DFT results

## TaNb6Mo2 in C2/m, (100) surface, 4.9 Å film
r2SCAN results
surface energy γ: 2.8 J/m2

## MgGaAlO4 in C2/m, #12, neutral aluminum vacancy (V_Al), simulation box of 42 atoms
PBEsol results
calculated width of the largest electronic gap close to E_F: 3.420 eV
calculated occupied-unoccupied gap: 0.000 eV

## orthorhombic LaTiO3 in Pnma, (100) surface, 11.2 Å film
HSE06 results
E_vac − E_F: 2.9 eV

## Ca2PdCu4Ge3 in P-4m2, #115, neutral calcium vacancy (V_Ca), simulation box of 30 atoms
vdW-DF2 results
mean density of states in a window of roughly ±0.4 eV centred on E_F: 0.422 states/eV per atom